DFT results

formula  case  method  remark  result
the reaction Al(iPr-amd)I2* → AlI2* + iPr-amd* on Al/Cu-terminated η2-CuAl(001) (axes b < c < a)  iPr-amd: N,N'-diisopropylacetamidinate  r2SCAN+rVV10//rev-vdW-DF2  the same calculation in rev-vdW-DF2 missed its lab check  activation barrier from the adsorbed reactant 0.46 eV; energy of the transition state relative to the gas-phase reactant -1.61 eV
H abstraction from adsorbed AlH2(N(CH3)3), giving AlH(N(CH3)3)* + H*, on Al/Ru-terminated RuAl(110)  -  r2SCAN+rVV10//rev-vdW-DF2  the same calculation in rev-vdW-DF2 missed its lab check; the slab's lower magnetic state isn't used  activation barrier from the adsorbed reactant 0.03 eV
the reaction NH3* → NH2* + H* on Rh(111) precovered with 1.9 (MeCp) per nm²  1.57 nm² cell  rev-vdW-DF2  this method missed its lab check on clean surfaces' barriers  activation barrier from the adsorbed reactant 1.28 eV; reverse activation barrier from the separately adsorbed products 1.21 eV; energy of the transition state relative to the gas-phase reactant 0.41 eV
the reaction CH2CC* → CHCC* + H* on Al/Cu-terminated θ-CuAl2(101)  -  optB88-vdW//rev-vdW-DF2  the same calculation in rev-vdW-DF2 missed its lab check; the surface itself rearranges; the barrier may be far too high, as the path may not begin at the reactant's lowest pose  activation barrier from the adsorbed reactant 1.51 eV
SiHCl3* → SiHCl2* + Cl* on Co/Si-terminated CoSi(100) with 1.9 Cp/nm² preadsorbed  in-plane cell area 1.56 nm²  optB88-vdW//rev-vdW-DF2  the same calculation in rev-vdW-DF2 missed its lab check on clean surfaces' barriers; DFT didn't follow the whole path  activation barrier from the adsorbed reactant 0.33 eV; reverse activation barrier from the separately adsorbed products 1.52 eV
the reaction HI* → H* + I* on Mo(110) precovered with 10.7 F per nm²  1.12 nm² cell  r2SCAN+rVV10//rev-vdW-DF2  the same calculation in rev-vdW-DF2 missed its lab check on clean surfaces' barriers; an adsorbed state may be short-lived; the layer has a lower arrangement that the search missed; the layer rearranges into a higher form than its reference, and a lower one may exist; the saddle is mainly another motion than the bond's breaking  activation barrier from the adsorbed reactant 0.08 eV
(CH3)3CNH2* → CH3C(CH2)(CH3)NH2* + H* on Ru(0001) already carrying 4.9 × 10¹⁴ C2H5/cm²  in-plane cell area 1.02 nm²  r2SCAN+rVV10//rev-vdW-DF2  the same calculation in rev-vdW-DF2 missed its lab check on clean surfaces' barriers; the layer rearranges into a higher form than its reference, and a lower one may exist; the layer has a lower arrangement that the search missed; the search may have missed a lower arrangement of the layer  activation barrier from the adsorbed reactant 0.75 eV
reaction Pt(CH3)2(CO)2* → Pt(CH3)2(CO)* + CO* on Si-terminated PtSi(011) (axes b < a < c) precovered with 2.5 H per nm²  in-plane cell area 1.58 nm²  r2SCAN+rVV10//rev-vdW-DF2  the same calculation in rev-vdW-DF2 missed its lab check on clean surfaces' barriers; it may split as it lands; only an estimate, as no saddle converged  activation barrier from the adsorbed reactant 0.27 eV